* AgSeVO5 (Pbcm), (100) plane strained biaxially by +1.5%: PBEsol longest center-to-vertex distance in the V coordination polyhedron 2.016 Å, lattice strain perpendicular to the (100) planes -2.071 %